Calculated properties

With DFT (LDA), we obtain for NbW (010) (Cmmm, no. 65) (film thickness 4.5 Å) a N(E) within ~0.2 eV of E_F of 1.191 states/eV per atom. With PET-MAD-S 1.6 (machine-learned potential), we obtain for a neutral H interstitial in HfZrN2 (P-6m2) (36-atom cell, from the pure elements) an E_form of 0.57 eV. Calculations on AlBN2 (11-20) (P3m1, no. 156) (film thickness 5.7 Å) with DFT-HSE06 yield a theoretical smallest direct gap of 3.443 eV. With PET-MAD-S 1.6 (machine-learned potential), we obtain for chlorine at the tellurium position (Cl(Te)) in In2CTe (R3m, no. 160) (1 in every 7 substituted) a substitution energy E_sub of -0.97 eV.